{"compound": "hexagonal GaLaGe", "space_group": "P6/mmm", "method": "BLYP", "density of states within about 0.2 eV of the Fermi energy [states/eV per atom]": 0.318}
{"compound": "Au7Sn", "space_group": "Fm-3m", "method": "rVV10", "density of states within about 0.2 eV of the Fermi energy [states/eV per atom]": 0.316}
{"compound": "HfAu", "space_group": "P4/nmm", "method": "DFT-HSE06", "density of states within about 0.2 eV of the Fermi energy [states/eV per atom]": 0.389, "average Fermi velocity [10⁵ m/s]": 5.681}
{"compound": "rock-salt HfN", "space_group": "Fm-3m", "method": "OFR2", "density of states within about 0.2 eV of the Fermi energy [states/eV per atom]": 0.301, "average Fermi velocity [10⁵ m/s]": 10.96}
{"compound": "epsilon-tantalum mononitride", "space_group": "P-62m", "system": "at a pressure of 2 GPa", "method": "r2SCAN+SOC", "density of states within about 0.2 eV of the Fermi energy [states/eV per atom]": 0.087}
{"compound": "3R-niobium disulphide", "system": "-0.5% equibiaxial strain in (0001)", "method": "OFR2", "density of states within about 0.2 eV of the Fermi energy [states/eV per atom]": 0.933, "average Fermi velocity [10⁵ m/s]": 2.176}
{"compound": "tetragonal PtRh2Co", "space_group": "I-4m2", "system": "cell parameters taken from RuRh2Pt", "method": "DFT-r2SCAN", "density of states within about 0.2 eV of the Fermi energy [states/eV per atom]": 1.137, "average Fermi velocity [10⁵ m/s]": 3.127, "spin polarization near the Fermi level [%]": -0.79, "largest local magnetic moment (spin contribution) [μ_B]": 2.269}
{"compound": "orthorhombic CuNiRhTi", "space_group": "Pmmm", "method": "HSEsol", "density of states within about 0.2 eV of the Fermi energy [states/eV per atom]": 0.173, "average Fermi velocity [10⁵ m/s]": 4.255, "Hill-averaged shear modulus GH [GPa]": 102.5, "Young's modulus (Voigt–Reuss–Hill average) [GPa]": 266.3, "Voigt-Reuss-Hill Poisson ratio ν_VRH": 0.300, "vL (polycrystal) [km s⁻¹]": 6.218}
{"compound": "hexagonal CuLaAs", "space_group": "P63/mmc", "system": "cell parameters taken from LaAgAs", "method": "DFT-PBEsol", "density of states within about 0.2 eV of the Fermi energy [states/eV per atom]": 0.923}
{"compound": "K5NCl2", "space_group": "R-3m", "method": "DFT-r2SCAN", "density of states within about 0.2 eV of the Fermi energy [states/eV per atom]": 0.452}
{"compound": "cubic TlLa7", "space_group": "Fm-3m", "method": "DFT-HSE06", "density of states within about 0.2 eV of the Fermi energy [states/eV per atom]": 1.057}
{"compound": "AlZnSn", "space_group": "P63mc", "method": "DFT-PBEsol", "density of states within about 0.2 eV of the Fermi energy [states/eV per atom]": 0.348, "unscreened plasma energy averaged over polarisation directions [eV]": 6.969, "Drude ħω_p (ab-plane component) [eV]": 7.106, "Drude plasma frequency for light polarized along c [eV]": 6.686, "mean ρ0 × λ over crystal directions [10⁻¹⁶ Ω m²]": 11.07, "ab-plane ρ × λ [10⁻¹⁶ Ω m²]": 10.69}
{"compound": "TaRu2Cu", "space_group": "Fm-3m", "method": "DFT (LDA)", "density of states within about 0.2 eV of the Fermi energy [states/eV per atom]": 1.181, "average Fermi velocity [10⁵ m/s]": 3.165}
{"compound": "cubic Ru3Ti", "space_group": "Pm-3m", "system": "cell parameters taken from TiCo3", "method": "DFT-HSE06", "density of states within about 0.2 eV of the Fermi energy [states/eV per atom]": 0.567, "average Fermi velocity [10⁵ m/s]": 8.515}
{"compound": "hexagonal Ti4C2SSe", "space_group": "P-6m2", "method": "vdW-DF2", "density of states within about 0.2 eV of the Fermi energy [states/eV per atom]": 0.355}
{"compound": "Ti2NbRh3", "space_group": "P4/mmm", "method": "DFT (LDA)", "density of states within about 0.2 eV of the Fermi energy [states/eV per atom]": 1.024}
{"compound": "monoclinic Sn2Cu2Sr", "space_group": "C2/m", "method": "r2SCAN+D3(BJ)", "density of states within about 0.2 eV of the Fermi energy [states/eV per atom]": 0.378}
{"compound": "hexagonal Au3Mo", "space_group": "P63/mmc", "system": "cell parameters taken from MoIr3", "method": "DFT-PBEsol", "density of states within about 0.2 eV of the Fermi energy [states/eV per atom]": 0.974}
{"compound": "trigonal Ti2HfC2N", "space_group": "P3m1", "method": "optB86b-vdW", "density of states within about 0.2 eV of the Fermi energy [states/eV per atom]": 0.224}
{"compound": "tetragonal Ta2ZrHfGe2", "space_group": "I4mm", "method": "DFT-PBEsol", "density of states within about 0.2 eV of the Fermi energy [states/eV per atom]": 0.459}
{"compound": "hexagonal PtTiSi", "space_group": "P63mc", "method": "r2SCAN+rVV10", "density of states within about 0.2 eV of the Fermi energy [states/eV per atom]": 0.314}
{"compound": "orthorhombic LuO3", "space_group": "Cmcm", "system": "+2% equibiaxial strain in (001)", "method": "r2SCAN+rVV10", "density of states within about 0.2 eV of the Fermi energy [states/eV per atom]": 1.085, "energy difference ΔE with respect to the unstrained lattice [meV atom⁻¹]": 3.562, "average in-plane stress (tensile positive) [GPa]": 2.745}
{"compound": "orthorhombic FeMnB2", "space_group": "Amm2", "method": "AM05", "density of states within about 0.2 eV of the Fermi energy [states/eV per atom]": 0.601, "average Fermi velocity [10⁵ m/s]": 2.781, "spin polarization near the Fermi level [%]": -27.81, "largest local magnetic moment (spin contribution) [μ_B]": 1.610}
{"compound": "orthorhombic CaB2C2", "space_group": "Pnnm", "method": "DFT-PBEsol", "density of states within about 0.2 eV of the Fermi energy [states/eV per atom]": 0.078, "Hill-averaged shear modulus GH [GPa]": 106.7, "Young's modulus (Voigt–Reuss–Hill average) [GPa]": 251.1, "Voigt-Reuss-Hill Poisson ratio ν_VRH": 0.177, "vL (polycrystal) [km s⁻¹]": 10.18, "speed of sound (shear waves, polycrystal) [km s⁻¹]": 6.375}
{"compound": "cubic ZnPd3", "space_group": "Pm-3m", "system": "+0.75% equibiaxial strain in (001)", "method": "HSE12", "density of states within about 0.2 eV of the Fermi energy [states/eV per atom]": 0.641, "average Fermi velocity [10⁵ m/s]": 5.025, "energy difference ΔE with respect to the unstrained lattice [meV atom⁻¹]": -1.895, "average in-plane stress (tensile positive) [GPa]": -1.073}
{"compound": "orthorhombic TiHf3C2N2", "space_group": "Pmm2", "system": "cell parameters taken from Hf3ZrC2N2", "method": "LDA+SOC", "density of states within about 0.2 eV of the Fermi energy [states/eV per atom]": 0.249}
{"compound": "cubic GaRhFeZr", "space_group": "F-43m", "system": "+0.75% equibiaxial strain in (001)", "method": "DFT-r2SCAN", "density of states within about 0.2 eV of the Fermi energy [states/eV per atom]": 0.100, "energy difference ΔE with respect to the unstrained lattice [meV atom⁻¹]": 1.726, "average in-plane stress (tensile positive) [GPa]": 2.518}
{"compound": "orthorhombic Hf2CN", "space_group": "Pmma", "method": "DFT-PBEsol", "density of states within about 0.2 eV of the Fermi energy [states/eV per atom]": 0.360}
{"compound": "Ta2SiGe", "space_group": "Amm2", "method": "DFT-PBEsol", "density of states within about 0.2 eV of the Fermi energy [states/eV per atom]": 0.655, "Hill-averaged shear modulus GH [GPa]": 61.61, "Young's modulus (Voigt–Reuss–Hill average) [GPa]": 166.7, "unscreened plasma energy averaged over polarisation directions [eV]": 5.199, "mean ρ0 × λ over crystal directions [10⁻¹⁶ Ω m²]": 9.501, "Voigt-Reuss-Hill Poisson ratio ν_VRH": 0.353}
{"compound": "rhombohedral VWC2", "space_group": "R-3m", "system": "cell parameters taken from WTiC2", "method": "r2SCAN+SOC", "density of states within about 0.2 eV of the Fermi energy [states/eV per atom]": 0.564, "average Fermi velocity [10⁵ m/s]": 5.342}
{"compound": "MnP-type PdSi", "space_group": "Pnma", "system": "-2% biaxial strain in the (001) plane", "method": "DFT-PBEsol", "density of states within about 0.2 eV of the Fermi energy [states/eV per atom]": 0.278, "energy difference ΔE with respect to the unstrained lattice [meV atom⁻¹]": 8.566, "average in-plane stress (tensile positive) [GPa]": -4.752}
{"compound": "SrMgAgSn2", "space_group": "I-4m2", "system": "-1.5% uniaxial strain along [001]", "method": "r2SCAN+D3(BJ)+SOC", "density of states within about 0.2 eV of the Fermi energy [states/eV per atom]": 0.210, "energy difference ΔE with respect to the unstrained lattice [meV atom⁻¹]": 1.649, "uniaxial stress (tension positive) [GPa]": -1.268}